Computed values

At the DFT (r2SCAN) level, Sr3YZn4(110) in P4/mmm (d_slab = 10.6 Å) shows a DOS within ~0.2 eV of E_F of 0.819 states/eV per atom.
At the DFT (r2SCAN) level, Fe5Rh(100) in C2/m (d_slab = 4.3 Å) shows a DOS within ~0.2 eV of E_F of 0.903 states/eV per atom, a spin polarization near the Fermi level of -71.89 % and a largest single-site spin moment (m_max) of 3.266 μ_B.
According to DFT (PBEsol), Li2MgIn(110) in Fm-3m (d_slab = 7.0 Å) has a DOS within ~0.2 eV of E_F of 0.453 states/eV per atom.
At the hybrid DFT (HSE06) level, SrNiCuSi(11-20) in R3m (d_slab = 8.1 Å) shows a DOS within ~0.2 eV of E_F of 0.399 states/eV per atom.
According to hybrid DFT (HSE06), IrCuZnGa(100) in I-4m2 (d_slab = 9.5 Å) has a DOS within ~0.2 eV of E_F of 0.229 states/eV per atom.
According to r2SCAN+rVV10, LaVNiP2 in I-4m2 has a DOS within ~0.2 eV of E_F of 0.327 states/eV per atom, a spin polarization near the Fermi level of 60.09 % and a largest single-site spin moment (m_max) of 1.513 μ_B.
At the DFT (LDA) level, a (110) surface slab of TiTaMnIr (ca. 9 Å thick) shows a DOS within ~0.2 eV of E_F of 0.694 states/eV per atom.
According to optB86b-vdW, Ti2NbAl3 in Cmmm has a DOS within ~0.2 eV of E_F of 0.699 states/eV per atom.